Cl-decorated V_O near the interface between the (100) face of orthorhombic HfO2 and amorphous SiO2, 0.3 Å into the orthorhombic HfO2 from interface 1; HSE06 (remark: one site in one model; this method missed its lab check); isotropic 29Si hyperfine parameter at the most spin-polarized atom in charge state 0: -1397.1 MHz
Si on C's site near the interface of nitrided SiO2 on the polar faces of 4H-SiC, 0.7 Å into the 4H-SiC from interface 1, the Si face, (0001), of 4H-SiC against nitrided SiO2, at a site bonded to 4 Si; HSE06 (remark: one site in one model; this method missed its lab check); isotropic 29Si hyperfine parameter at the most spin-polarized atom in charge state +1: -543.4 MHz